Computed values

GaMn₂Ni₂ (R3̄m, No. 166) | r2SCAN | highest magnetic moment on any atom: 3.60 μB | saturation magnetization: 0.00 T | magnitude of the spin polarization at the Fermi level: 0.0 % | energetic preference for ferromagnetism over the lowest-lying alternative ordering: -51 meV per magnetic atom
AlCo₃Sc₂ (R32, No. 155) | r2SCAN | highest magnetic moment on any atom: 1.68 μB | saturation magnetization: 0.45 T | magnitude of the spin polarization at the Fermi level: 13 % | energetic preference for ferromagnetism over the lowest-lying alternative ordering: 50 meV per magnetic atom
LiMnNiSn (F4̄3m, No. 216) | r2SCAN | highest magnetic moment on any atom: 3.91 μB | saturation magnetization: 0.83 T | magnitude of the spin polarization at the Fermi level: 30 % | energetic preference for ferromagnetism over the lowest-lying alternative ordering: 149.9 meV per magnetic atom
Mn₄NaO₈ (C2/m, No. 12) | r2SCAN (remark: the magnetic order is undecided) | highest magnetic moment on any atom: 3.19 μB | saturation magnetization: 0.36 T | energetic preference for ferromagnetism over the lowest-lying alternative ordering: -36.2 meV per magnetic atom